## PtIn$_6$Ge$_2$O$_9$ (space group #225), donors: 10, acceptors: 10, bias: 0.3, permittivity: 8.38
HSE06 with spin-orbit coupling, on the junction's k-mesh results
calculated energy gap E$_g$ of the crystal forming the junction (spin-orbit interaction included): 2.48 eV

## strontium selenide (SrSe$_3$) (space group #7), plane: (1 0 -1), donors: 10, acceptors: 10, bias: 0.3, permittivity: 13.6
HSE06 with spin-orbit coupling, on the junction's k-mesh results
calculated energy gap E$_g$ of the crystal forming the junction (spin-orbit interaction included): 1.28 eV

## mercury indium selenide (Hg$_3$In$_2$Se$_6$) (space group #146)
HSE06 with spin-orbit coupling, on the junction's k-mesh results
calculated energy gap E$_g$ of the crystal forming the junction (spin-orbit interaction included): 0.82 eV

## BiSb3S6 (space group P21/m)
HSE06 with spin-orbit coupling, on the junction's k-mesh results
calculated energy gap E$_g$ of the crystal forming the junction (spin-orbit interaction included): 1.24 eV

## InGeSe$_3$ (space group #162), plane: (1 0 0), donors: 10, acceptors: 10, bias: 0.3, permittivity: 4.25
HSE06 with spin-orbit coupling, on the junction's k-mesh results
calculated energy gap E$_g$ of the crystal forming the junction (spin-orbit interaction included): 1.49 eV

## FeSi$_4$P$_4$ (space group #1)
HSE06 with spin-orbit coupling, on the junction's k-mesh results
calculated energy gap E$_g$ of the crystal forming the junction (spin-orbit interaction included): 1.75 eV

## AlSiP (space group #156), donors: 5, acceptors: 5, bias: 0.3
HSE06 with spin-orbit coupling, on the junction's k-mesh results
calculated energy gap E$_g$ of the crystal forming the junction (spin-orbit interaction included): 1.62 eV